Computed values

compound & symmetry & system & functional & remark & result \\
\hline
β-Si3N4 & P63/m & C on Si's site next to O on N's site, in its lowest form at each charge & DD-r2SCAN & not checked against measurements & lowest principal value of the defect elastic dipole, q = +1, Fermi energy at the valence-band maximum (expansion positive) -21.6 eV; intermediate principal value of the elastic dipole tensor (positive = expansive) for charge state +1, Fermi level at the VBM -13.0 eV; largest principal value of the elastic dipole tensor in charge state +1 with the Fermi level at the VBM (positive for lattice expansion) 2.4 eV \\
isolated neutral N–Br atom pair & - & lowest state found, head-on (180° c.m. scattering), c.m. energies & scalar-relativistic CCSD(T) & not checked against measurements; less sure, as one determinant describes the pair poorly & minimum interatomic separation R_min in a collision at 1000 eV 0.3987 Å; minimum interatomic separation R_min in a collision at 3000 eV 0.2519 Å \\
fluorinated w-ZnO(10-10) (11.9 F/nm²) & - & ligand transfer F* + SiCl3(CH3) → Cl* + SiFCl2(CH3), which hands Cl to a top Zn atom (originally bonded to 4 F and 1 O), 1.34 nm² surface cell & rev-vdW-DF2//r2SCAN+rVV10 & r2SCAN+rVV10 missed its lab check on barriers; the surface is metastable, as it has a lower form & intrinsic barrier from the adsorbed state 0.60 eV; transition-state energy relative to the separated reactants 0.17 eV; barrier for the reverse step, starting from the adsorbed products 0.93 eV; effective barrier including desorption, defined as the largest rise from any state to a later state 0.60 eV \\
Si & - & S–C defect pair (SSi–CSi), charge +1, spin 1/2, about C3v symmetry, nucleus: Si with 4 Si at 2.34 to 2.41 Å, 3.75 Å from the atom with the most spin, mean of 6 alike & DD-PBE0 on HSE06 geometries & sensitive to the k-mesh & spin-up minus spin-down electron count in the atom's Voronoi cell 0.012 electrons \\
Si dangling bond backed by two O and one Si near the SiO2/Si(001) interface (model 2) & - & 0.9 Å into the amorphous SiO2 from interface 1, total charge 0, reaction: Si-H + HF → Si-F + H2 & HISS & one path at one site in one model; the reactants have a lower arrangement; not checked against measurements & energy barrier from the initial state to the transition state 1.38 eV; reaction energy, ΔE -1.41 eV \\
BH3 adsorbed on the Ru(10-15) surface & - & - & rev-vdW-DF2 & - & ΔE_ZPE,ads -0.03 eV; adsorbate net charge from Bader charge analysis -0.39 e; ΔΦ upon adsorption (1 adsorbate per 1.35 nm²) -0.02 eV; highest harmonic vibrational frequency of the adsorbate 1756 cm^-1 \\
amorphous In-Ga oxide (In:Ga = 1:1) & - & O atom (bonded to 3 Ga; 2.70 Å from the defect) at an O vacancy holding two H (charge 0; as two H on metals; the missing O was bonded to 1 In and 2 Ga; nearest metals Ga at 1.9 Å, Ga at 2.0 Å, In at 2.2 Å, In at 3.2 Å and Ga at 3.2 Å) & r2SCAN meta-GGA & not checked against measurements; a learned potential made the glass; with the core hole its sign may differ & ΔEB(O 1s, initial state) with respect to the pristine-film O average -0.23 eV; initial-state contribution to the O 1s binding energy shift, referenced to the same atom with no defect present 0.00 eV \\
amorphous In-Ga-Zn oxide (In:Ga:Zn = 2:2:1) & - & H atom (neighbours In at 1.86 Å (which has 5 O), In at 2.00 Å (5 O); nearest O at 2.58 and 2.60 Å) at interstitial H (charge -1; as H on metal; nearest metals In at 1.9 Å, In at 2.0 Å, Ga at 2.6 Å, Ga at 3.1 Å and In at 3.1 Å) & HSE06 on r2SCAN geometries & such values missed their lab check, which had only other elements; a learned potential made the glass; usually not the lowest form at this charge & ²H quadrupole coupling constant C_Q 0.065 MHz; quadrupolar asymmetry 0.06 \\
IrCl2(NH2)⁺ → Cl⁺ + IrCl(NH2) in the gas phase & - & - & ωB97M-V//ωB97X-D3(BJ) & not checked against measurements; includes a large, rough spin-orbit shift; a ground state's spin is unsure & dissociation energy at 0 K 7.40 eV \\
VN & P-6m2 & Al on N's site & r2SCAN meta-GGA & a structure wasn't relaxed in its final electronic state & Bader charge on Al 1.43 e; μ(Al) 0.0 μ_B; Ω_rel 12.7 Å^3; shortest aluminum-vanadium distance 2.22 Å; shortest aluminum-nitrogen distance 2.63 Å \\
monoclinic HfO2 & - & Rh interstitial (Rh_i), total magnetic moment 1 μB for q = +2 and 0 μB for q = +1 & HSE06 hybrid DFT & - & (+2/+1) thermodynamic transition level above the valence band edge 2.21 eV; (+2/+1) thermodynamic transition level below the conduction band edge 3.51 eV \\
single Mo atom adsorbed on a pseudomorphic Ta bilayer on W(110) & - & - & r2SCAN+rVV10 & the added element's arrangement is assumed & d_min(adatom–Ta) at the saddle point of the lowest-energy hopping path 2.44 Å; height h at the TS of the most favorable hop, above the top atom of the clean surface 1.89 Å; QTAIM (Bader) charge at the saddle point of the lowest-barrier hop -0.35 e; adatom spin moment magnitude (Hirshfeld) at the lowest-barrier hopping saddle point 1.02 μ_B \\